NiSi₂ (space group No. 225), W(Ni) / r2SCAN meta-GGA (remark: not checked against measurements; the real crystal may never be dilute in its defects; may not be converged with the cell's size) / ΔEf relative to the most stable W site (Ni-rich limit set by E_f = 0 for a native defect) 0.39 eV
amorphous oxide of In and Zn in the atomic ratio 1:3, H atom (neighbours Zn at 1.63 Å (which has 4 O); nearest O at 2.31 and 2.48 Å; H at 1.30 Å) at two interstitial H from a split H2 (charge 0; as one H on metal and a hydroxyl; the metals nearest to either H are Zn at 1.6 Å, Zn at 2.3 Å, Zn at 2.4 Å, Zn at 2.4 Å and Zn at 2.6 Å) / LAK on r2SCAN geometries (remark: such values missed their lab check, which had only other elements; a learned potential made the glass) / ²H C_Q 0.054 MHz / quadrupole asymmetry parameter η 0.55
reaction Zr(CH3)2(Cp)* → Zr(CH3)(Cp)* + CH3* on Si-terminated ZrSi2(021) (axes c < a < b) / optB88-vdW//rev-vdW-DF2 (remark: the same calculation in rev-vdW-DF2 missed its lab check) / barrier height from the adsorbed reactant to the transition state 0.19 eV
amorphous oxide of In and Ga in the atomic ratio 3:1, nearest metal to an H on metal at an O vacancy holding one H (charge +1) / r2SCAN meta-GGA (remark: such values missed their lab check; a learned potential made the glass; some sites aren't minima in HSE06; some sites include a lasting rearrangement of the glass) / site-averaged magnitude of the ⁷¹Ga NMR quadrupolar coupling C_Q (10 such Ga sites) 15.7 MHz / ⁷¹Ga nuclear quadrupole coupling constant C_Q (smallest absolute value, 10 sites with Ga in that position) 7.8 MHz / largest magnitude of the ⁷¹Ga quadrupole coupling constant C_Q over 10 sites where the metal is Ga 21.8 MHz / 1σ spread in the absolute ⁷¹Ga quadrupole coupling constant C_Q across 10 sites where the atom is Ga 4.3 MHz / mean ⁷¹Ga quadrupolar coupling strength C_Q (magnitude) over 7 sites bonded to 3 O and 1 H 15.9 MHz / mean ⁷¹Ga quadrupolar coupling strength C_Q (magnitude) over 3 sites bonded to 4 O and 1 H 15.3 MHz
oxidation of the Ge-Ge bond of cluster-model germanium, Ge(GeH₃)₃-GeH₃, by peracetic acid (PAA) with added HF in water, one-step oxidation by 1 molar preassociated etchant with 3 added explicit waters / ωB97M-V/SMD//B3LYP-D4 (remark: this method missed its lab check; B3LYP-D4 and ωB97M-V disagree, so the saddle may be misplaced; probably too high, as this functional overestimates saddles with a long O-O bond; ωB97M-V's barriers for Ge and SiGe are far above those from measured etch rates) / overall free-energy barrier ΔG‡ (25 °C, largest climb from the reactants or any earlier minimum) 151.5 kJ mol⁻¹ / log10 of the Eyring rate constant per bond (s⁻¹) at 25 °C and 1 M preassociated etchant -13.8
melt-quenched amorphous InGaZnO₄ (quench rate 3 K/ps), Zn atom (bonded to 4 O; 2.42 Å from the defect) (the lower in shift of 2 such) at interstitial H (charge +1; as a hydroxyl; nearest metals Ga at 2.2 Å, Zn at 2.4 Å, Zn at 2.4 Å, Zn at 2.5 Å and In at 2.7 Å) / r2SCAN meta-GGA (remark: not checked against measurements; a learned potential made the glass; without the cell's charged background, about 0.2 eV higher per unit of positive charge; with the core hole its sign may differ) / initial-state Zn 1s core-level shift (CLS) from the mean Zn binding energy in the defect-free film -0.10 eV / change in the atom's initial-state Zn 1s binding energy on introducing the defect 0.24 eV
H/Si(001)-(2×1) surface subjected to −3.0% in-plane biaxial strain, neutral Bi atom on Si's site, computational cell spanning 2.22 nm^2 / HSE06-D3(BJ)//r2SCAN+rVV10 (remark: its electronic state is in doubt; its k-points omit Γ, so the gap may be too wide) / calculated slab gap (with surface states) for Bi in the second atomic layer 0.38 eV / highest occupied level of the slab with Bi in the second atomic layer, relative to vacuum -3.92 eV / lowest empty level of the slab with Bi in the second atomic layer, with respect to the vacuum level -3.55 eV
zincblende ZnS, Sc(Zn), charge-state-specific ground-state geometry / HSE06 hybrid DFT (remark: not checked against measurements) / triply degenerate eigenvalue of the elastic dipole tensor (q = +1, EF = Ev, > 0 for dilatation of the crystal) 6.0 eV
diamond-cubic Ge (space group Fd-3m), Bi on Ge's site next to C on Ge's site, at the measured lattice, charge -1 / r2SCAN meta-GGA (remark: such values missed their lab check; one k-point can split like atoms by about 0.3 eV) / initial-state Ge 2p core-level binding energy shift relative to the pristine crystal for an atom 2.5 Å from the defect center -0.03 eV / initial-state Ge 2p BE shift vs. the perfect crystal (avg. of 2 atoms, 2.6 Å from defect center) -0.04 eV / initial-state Ge 2p core-level binding energy shift relative to the pristine crystal for an atom 3.5 Å from the defect center -0.25 eV / initial-state Ge 2p BE shift vs. the perfect crystal (avg. of 2 atoms, 3.6 Å from defect center) -0.36 eV / initial-state Ge 2p BE shift vs. the perfect crystal (avg. of 5 atoms, 3.9 Å from defect center) -0.06 eV / initial-state Ge 2p core-level binding energy shift relative to the pristine crystal for an atom 4.6 Å from the defect center -0.27 eV
the reaction Al(C2H5)3* → Al(C2H5)2* + C2H5* on Al-terminated Al3Ta(110) precovered with 5.0 I per nm², 1.4 nm² cell / RPBE//rev-vdW-DF2 (remark: an adsorbed state may be short-lived; the saddle has no imaginary mode on a rigid slab; the reactant is unbound in this method, so this means little) / barrier height from the adsorbed reactant to the transition state 0.73 eV
H-covered AlN(0001)-2×2 with N adatoms, reaction H(g) + H* → H2(g) (abstraction by a radical) at a surface N adatom, 1.00 nm² cell / r2SCAN+rVV10 (remark: this method missed its lab check on barriers) / activation energy from the adsorbed state 0.48 eV / saddle-point energy relative to the separated reactants 0.45 eV / reverse barrier from the adsorbed products 0.07 eV / maximum uphill energy along the full pathway through desorption, from any state to any later one 0.48 eV
InN (P63mc) with C on 1.39% of the In sites (4.5×10²⁰ cm⁻³), periodic array of neutral dopants, at the undoped r2SCAN lattice, site symmetry m, no spin-orbit coupling / r2SCAN meta-GGA (remark: the same calculation in HSE06 missed its lab check) / BM shift (undoped host, RBA, same electron density n) 1.357 eV / rigid-band electron optical effective mass of the undoped host at equal carrier density 0.334 m0 / unscreened Drude plasma frequency of the pure host with equivalent rigid-band electron doping 1.36 eV
hydroxylated α-cristobalite SiO₂(101) (4.9 OH/nm², single silanols), etch step (*NH)Si(CH3)3 + HF(g) → *NH2 + SiF(CH3)3(g) (HF breaking the last Si-N back bond), lateral cell size: 1.63 nm² / HSE06-D3(BJ)//r2SCAN+rVV10 (remark: r2SCAN+rVV10 missed its lab check on barriers; a higher saddle may lie on the way; the saddle covers only a later part of the step; the saddle covers only part of the step) / reverse barrier from the adsorbed products 0.98 eV
clean wurtzite ZnO(101̄0), Cl atom (in Cl3Si; bonded to Si; Cl-Si 2.02 Å; one of 2 alike) of the adsorbed product of the step Si2Cl6 → SiCl3* + SiCl3* (SiCl3 = trichlorosilyl), coverage 0.75 × 10¹⁴ cm⁻² / PBEsol ΔSCF on r2SCAN+rVV10 geometries (remark: not checked against measurements; the product may have lower forms) / Cl 2p3/2 binding energy minus that of Cl bonded to Si in gaseous Si₂Cl₆ -1.04 eV
amorphous InGaZnO_x (In/Ga/Zn molar ratio 3/2/1), O atom (bonded to 2 In and 1 Ga; 3.27 Å from the defect) at an O vacancy holding one H (charge +1; as H on metal; the missing O was bonded to 2 In and 1 Ga; nearest metals Ga at 1.8 Å, In at 2.2 Å, In at 2.3 Å, In at 3.6 Å and Ga at 3.7 Å) / LAK on r2SCAN geometries (remark: such values missed their lab check; a learned potential made the glass) / ¹⁷O quadrupolar coupling constant C_Q 5.16 MHz
monoclinic ZrO₂, F(O)-N(O) pair, charge +1, spin 1/2, on the O site with 3 Zr at a mean 2.09 Å and the O site with 3 Zr at a mean 2.09 Å, about C1 symmetry, nucleus: F with 3 Zr at 2.17 to 2.35 Å, part of the defect, 2.6 Å from the atom with the most spin / r2SCAN on HSE06 geometries (remark: this charge is never the stable one) / integrated spin magnetization in the atom's Voronoi volume -0.001 electrons